Computed values

With PET-OMat-S+D3(BJ) (machine-learned potential), we obtain for calcium niobium oxide (CaNb₂O₆) (space group C2/m) a polycrystalline shear modulus in the Voigt-Reuss-Hill approximation of 47.73 GPa, an isotropic Young's modulus in the Voigt–Reuss–Hill (VRH) scheme of 122.9 GPa, a largest normal-mode wavenumber at the simulation cell's Brillouin-zone center of 839.5 cm⁻¹, a polycrystalline Poisson's ratio ν (Hill average) of 0.288, a longitudinal wave velocity of the polycrystalline aggregate of 6.156 km/s and a transverse acoustic velocity v_T in polycrystalline form of 3.360 km/s. With MACE-MPA-0 (machine-learned potential), we obtain for Zn4RhCu (space group I4/mmm) a polycrystalline shear modulus in the Voigt-Reuss-Hill approximation of 37.81 GPa, an isotropic Young's modulus in the Voigt–Reuss–Hill (VRH) scheme of 99.45 GPa and a polycrystalline Poisson's ratio ν (Hill average) of 0.315. Calculations on Ta2Fe2MoNi (space group C2/m) with EAM (force field) yield a polycrystalline shear modulus in the Voigt-Reuss-Hill approximation of 79.88 GPa, an isotropic Young's modulus in the Voigt–Reuss–Hill (VRH) scheme of 211.7 GPa, a largest normal-mode wavenumber at the simulation cell's Brillouin-zone center of 404.0 cm⁻¹, an E_mix (ref. Ta₂Fe₃Ni and Ta₂Mo₃Ni, both R3̄m) of 5.985 meV/atom, a polycrystalline Poisson's ratio ν (Hill average) of 0.325 and a longitudinal wave velocity of the polycrystalline aggregate of 4.987 km/s. With MACE-MPA-0 (machine-learned potential), we obtain for gold boride (AuB₄) (space group R3̄m) (remark: doubtful: the cell is unstable against strain in DFT) a polycrystalline shear modulus in the Voigt-Reuss-Hill approximation of 57.44 GPa, an isotropic Young's modulus in the Voigt–Reuss–Hill (VRH) scheme of 158.0 GPa, a C11 of 335.2 GPa, a C12 of 138.1 GPa, a C13 of 146.9 GPa and a C33 of 369.6 GPa. With PET-OMat-S (machine-learned potential), we obtain for HfNbAg (space group P4/nmm) a polycrystalline shear modulus in the Voigt-Reuss-Hill approximation of 46.73 GPa, an isotropic Young's modulus in the Voigt–Reuss–Hill (VRH) scheme of 124.6 GPa, a C11 of 171.7 GPa, a C12 of 103.9 GPa, a C13 of 96.38 GPa and a C33 of 179.8 GPa. With PET-OMAD-S (machine-learned potential), we obtain for KInO2 (space group P63/mmc) a polycrystalline shear modulus in the Voigt-Reuss-Hill approximation of 47.91 GPa, an isotropic Young's modulus in the Voigt–Reuss–Hill (VRH) scheme of 122.4 GPa, a C11 of 179.6 GPa, a C12 of 70.11 GPa, a C13 of 44.31 GPa and a C33 of 154.9 GPa. With Stillinger-Weber (force field), we obtain for ordered Hg₀.₂Zn₀.₈Te (space group Imm2) a polycrystalline shear modulus in the Voigt-Reuss-Hill approximation of 18.95 GPa, an isotropic Young's modulus in the Voigt–Reuss–Hill (VRH) scheme of 50.52 GPa, a polycrystalline Poisson's ratio ν (Hill average) of 0.333, a longitudinal wave velocity of the polycrystalline aggregate of 3.488 km/s, a transverse acoustic velocity v_T in polycrystalline form of 1.746 km/s and an elastic-constant Debye temperature T_D of 188.9 K. With PET-MAD-S 1.6 (machine-learned potential), we obtain for LaScPt2Ga2 (space group P-3m1) a polycrystalline shear modulus in the Voigt-Reuss-Hill approximation of 30.07 GPa, an isotropic Young's modulus in the Voigt–Reuss–Hill (VRH) scheme of 81.48 GPa, a C11 of 178.0 GPa, a C12 of 99.97 GPa, a C13 of 56.38 GPa and a C33 of 108.1 GPa. With PET-MAD-S 1.6 (machine-learned potential), we obtain for intermetallic Ir₄PtAl₅ (space group P4/mmm) (remark: doubtful: it relaxed to a cell whose proportions differ from the given one's by over 8%) a polycrystalline shear modulus in the Voigt-Reuss-Hill approximation of 85.45 GPa, an isotropic Young's modulus in the Voigt–Reuss–Hill (VRH) scheme of 223.6 GPa, a C11 of 258.2 GPa, a C12 of 168.8 GPa, a C13 of 158.4 GPa and a C33 of 264.2 GPa. Calculations on Ag₂S₂SeSn (space group Cmc2₁) with PBEsol yield a polycrystalline shear modulus in the Voigt-Reuss-Hill approximation of 13.58 GPa, an isotropic Young's modulus in the Voigt–Reuss–Hill (VRH) scheme of 37.74 GPa, a polycrystalline Poisson's ratio ν (Hill average) of 0.389, a longitudinal wave velocity of the polycrystalline aggregate of 3.740 km/s, a transverse acoustic velocity v_T in polycrystalline form of 1.592 km/s and an elastic-constant Debye temperature T_D of 184.0 K. Calculations on intermetallic AgAl₇ (space group P4/mmm) with EAM (force field) yield a polycrystalline shear modulus in the Voigt-Reuss-Hill approximation of 26.32 GPa, an isotropic Young's modulus in the Voigt–Reuss–Hill (VRH) scheme of 71.69 GPa, a C11 of 114.1 GPa, a C12 of 72.00 GPa, a C13 of 72.56 GPa and a C33 of 116.2 GPa. Calculations on ordered RbCd₀.₅Zn₀.₅Bi (space group P6̄m2) with BEEF-vdW yield a polycrystalline shear modulus in the Voigt-Reuss-Hill approximation of 11.06 GPa, an isotropic Young's modulus in the Voigt–Reuss–Hill (VRH) scheme of 27.33 GPa, a C11 of 46.57 GPa, a C12 of 17.43 GPa, a C13 of 5.55 GPa and a C33 of 21.24 GPa. With MACE-MPA-0 (machine-learned potential), we obtain for intermetallic NbZr₃Ga₂ (space group Fmm2) a polycrystalline shear modulus in the Voigt-Reuss-Hill approximation of 44.77 GPa, an isotropic Young's modulus in the Voigt–Reuss–Hill (VRH) scheme of 117.3 GPa, a polycrystalline Poisson's ratio ν (Hill average) of 0.311, a longitudinal wave velocity of the polycrystalline aggregate of 4.764 km/s, a transverse acoustic velocity v_T in polycrystalline form of 2.497 km/s and an elastic-constant Debye temperature T_D of 308.9 K. With PBEsol, we obtain for potassium cadmium yttrium fluoride (KCdYF₆) (space group P312) a polycrystalline shear modulus in the Voigt-Reuss-Hill approximation of 11.24 GPa, an isotropic Young's modulus in the Voigt–Reuss–Hill (VRH) scheme of 29.44 GPa, a C11 of 61.85 GPa, a C12 of 36.22 GPa and a C13 of 17.25 GPa. Calculations on Mg3IrNi2In3 (space group P-62m) with MACE-MPA-0 (machine-learned potential) yield a polycrystalline shear modulus in the Voigt-Reuss-Hill approximation of 32.50 GPa, an isotropic Young's modulus in the Voigt–Reuss–Hill (VRH) scheme of 85.39 GPa, a C11 of 135.3 GPa, a C12 of 60.91 GPa, a C13 of 54.02 GPa and a C33 of 93.07 GPa. With PET-MAD-S 1.6 (machine-learned potential), we obtain for intermetallic Cu₄SnBi (space group F4̄3m) a polycrystalline shear modulus in the Voigt-Reuss-Hill approximation of 16.26 GPa, an isotropic Young's modulus in the Voigt–Reuss–Hill (VRH) scheme of 46.05 GPa, a C11 of 102.3 GPa, a C12 of 86.54 GPa, a C44 of 26.28 GPa and a polycrystalline Poisson's ratio ν (Hill average) of 0.416. With PBEsol, we obtain for AlIn6GaN8 (space group P3m1) a polycrystalline shear modulus in the Voigt-Reuss-Hill approximation of 60.21 GPa, an isotropic Young's modulus in the Voigt–Reuss–Hill (VRH) scheme of 158.8 GPa, a C11 of 226.7 GPa, a C12 of 106.9 GPa, a C13 of 94.38 GPa and a C33 of 267.8 GPa. Calculations on ordered Hf₀.₅Ti₁.₅CN (space group P4/mmm) with SevenNet-0 (machine-learned potential) yield a polycrystalline shear modulus in the Voigt-Reuss-Hill approximation of 143.3 GPa, an isotropic Young's modulus in the Voigt–Reuss–Hill (VRH) scheme of 360.4 GPa, a C11 of 491.9 GPa, a C12 of 110.9 GPa, a C13 of 114.6 GPa and a C33 of 566.9 GPa. Calculations on intermetallic IrPd₃In₄ (space group P4/mmm) with MACE-MPA-0 (machine-learned potential) (remark: doubtful: it relaxed to a cell whose proportions differ from the given one's by over 8%) yield a polycrystalline shear modulus in the Voigt-Reuss-Hill approximation of 23.89 GPa, an isotropic Young's modulus in the Voigt–Reuss–Hill (VRH) scheme of 67.23 GPa, a C11 of 134.5 GPa, a C12 of 111.4 GPa, a C13 of 117.2 GPa and a C33 of 125.0 GPa. With PBEsol, we obtain for mercury tin lead sulfide (Hg₄SnPb₃S₄) (space group P3m1) a polycrystalline shear modulus in the Voigt-Reuss-Hill approximation of 11.91 GPa, an isotropic Young's modulus in the Voigt–Reuss–Hill (VRH) scheme of 31.59 GPa, a C11 of 52.82 GPa, a C12 of 21.23 GPa, a C13 of 23.93 GPa and a C33 of 34.69 GPa. Calculations on chalcopyrite AlCuTe₂ with PET-OMAD-S (machine-learned potential) yield a polycrystalline shear modulus in the Voigt-Reuss-Hill approximation of 21.28 GPa, an isotropic Young's modulus in the Voigt–Reuss–Hill (VRH) scheme of 56.70 GPa, a C11 of 73.34 GPa, a C12 of 47.11 GPa, a C13 of 47.93 GPa and a C33 of 73.74 GPa. With MACE-MPA-0 (machine-learned potential), we obtain for intermetallic BaCa₂Ag (space group P4/mmm) a polycrystalline shear modulus in the Voigt-Reuss-Hill approximation of 10.85 GPa, an isotropic Young's modulus in the Voigt–Reuss–Hill (VRH) scheme of 27.44 GPa, a C11 of 40.19 GPa, a C12 of 7.05 GPa, a C13 of 11.83 GPa and a C33 of 33.56 GPa. With HSE06+D3(BJ), we obtain for ordered AuSI₀.₂₅Br₀.₇₅ (space group P1) a polycrystalline shear modulus in the Voigt-Reuss-Hill approximation of 16.43 GPa, an isotropic Young's modulus in the Voigt–Reuss–Hill (VRH) scheme of 41.47 GPa, a largest normal-mode wavenumber at the simulation cell's Brillouin-zone center of 470.4 cm⁻¹, an E_mix (ref. AuSBr and AuSI, both P1̄) of 0.491 meV/atom, a polycrystalline Poisson's ratio ν (Hill average) of 0.262 and a longitudinal wave velocity of the polycrystalline aggregate of 2.667 km/s. With PET-OMat-S (machine-learned potential), we obtain for cesium magnesium phosphide (CsMg₄P₃) (space group P4/mmm) a polycrystalline shear modulus in the Voigt-Reuss-Hill approximation of 18.58 GPa, an isotropic Young's modulus in the Voigt–Reuss–Hill (VRH) scheme of 46.15 GPa, a C11 of 86.14 GPa, a C12 of 16.00 GPa, a C13 of 10.35 GPa and a C33 of 41.02 GPa.